Simulation summary

[DFT-HSE06] hexagonal lanthanum oxide [P3̄m1], substitutional strontium on the lanthanum site adjacent to an interstitial hydrogen atom (Sr_La–Hᵢ), charge -1, spin 1/2, about Cs symmetry, nucleus: La with 7 O at 2.32 to 2.81 Å, 4.76 Å from the atom with the most spin (remark: this charge is never the stable one): Voronoi spin population of the atom = 0.004 electrons, p-orbital spin population in the atom's PAW sphere = 0.001 electrons, d-projected spin magnetization within the atom's PAW sphere = 0.001 electrons, f component of the site's PAW-sphere spin magnetisation = 0.001 electrons
[PBE0-D3(BJ)/SMD//B3LYP-D4] aqueous cleavage of the Si-O bond of Si(OH)2-O in the ring Si(OH)2O(SiH2O)4 (a cluster model of SiO2) by HF with HCl, 3 further explicit waters, etchant at 1 mol/L, its parts already together, an alternative to the lowest path found, associative path (remark: this method missed its lab check): Gibbs energy of activation at 25 °C taken as the largest increase from the reactants or any preceding minimum = 64.9 kJ/mol
[r2SCAN+rVV10 on r2SCAN geometries] germanium (Ge) [Fd3̄m], (111) cleavage through a layer of substitutional Sn on Ge sites, 1.79 Sn per nm² or 1 per 4 primitive cells of the plane, neutral cell, cut between atomic planes 2.46 Å apart (remark: not checked against measurements): W_sep(with Sn) − W_sep(pure) per Sn atom for rigid cleavage = -0.20 eV, maximum traction under rigid separation (estimated at the r2SCAN peak-traction opening) = 17.2 GPa, estimated change in peak cohesive stress (σ_max − σ_max,pure)/σ_max,pure at the r2SCAN peak-traction opening = -1.5 %
[DFT-r2SCAN] ditantalum nitride (Ta₂N) [P3̄m1], isolated [21̄1̄0] nanowire with a diameter of 1.15 nm, made, 24 atoms per repeat, as Ta16N8, 300 K, current along the wire, by projection on atomic spheres (remark: magnetic here, unlike the bulk, perhaps spuriously): proportion of the total ballistic conductance G_bal on atoms with reduced coordination = 34.0 %
[r2SCAN-D4/SMD//B3LYP-D4] Zr-O bond breaking by HF(aq) in ZrO₂ modeled as a Zr(OH)₃-OZr(OH)₃ cluster, 4 further explicit waters, etchant at 1 mol/L, a path on which the metal first binds the new group (remark: this method missed its lab check; includes the metal's uptake of water; the metal may hold too few waters; forms with a further bridge, which can be much lower, were left out): ΔGRC relative to isolated reactants (T = 25 °C) = -86.4 kJ/mol, Gibbs free energy change at 25 °C from the separated reactants to transition state 1 (Zr-F bond-forming step) = -63.1 kJ/mol, G(first intermediate) − G(separated reactants) at 25 °C (intermediate with the bond intact and a new non-water group on the metal) = -122.0 kJ/mol, ΔG(separated reactants → TS2) at 25 °C with 2 H transfers in TS2 = -101.1 kJ/mol, ΔG of the second intermediate vs. separated reactants (bond intact, new ligand other than H2O on the metal, 25 °C) = -129.6 kJ/mol, Gibbs energy ΔG of transition state 3 (involving 2 hydrogen transfers) at 25 °C referenced to the reactants at infinite separation = -87.4 kJ/mol
[ωB97X-D3(BJ)] gaseous Mn(CF3)(CO)5, name: pentacarbonyl(trifluoromethyl)manganese: min. Mn-C distance (centre to ligand) = 1.854 angstrom, longest Mn–C distance from the central atom to a ligand = 2.077 angstrom, smallest C–Mn–C bond angle = 85 degrees, max. bond angle C-Mn-C = 178 degrees
[r2SCAN+rVV10//rev-vdW-DF2] formation of Mo(NH₃)P(PF₃)₂* and PF₃* from Mo(NH₃)P(PF₃)₃* on the Mo/N-terminated (001) facet of β-phase Mo₂N (remark: the same calculation in rev-vdW-DF2 missed its lab check): reaction barrier measured from the adsorbed reactant = 1.12 eV
[rev-vdW-DF2] pristine Al(111), band of the skeletal bend at N bonded to Al, two C and Hf (mixed with the Hf-N stretch of N bonded to Al, two C and Hf; Al-N stretch of N bonded to Al, two C and Hf; the lower in wavenumber of 2 such; one mode per cell) at the reacting site after the step Hf(NMe2)4 → Hf(NMe2)3* + NMe2*, 1.1 nm² cell (remark: not checked against measurements; the product may have lower forms): infrared band strength per cell for out-of-plane polarisation = 1.5 km/mol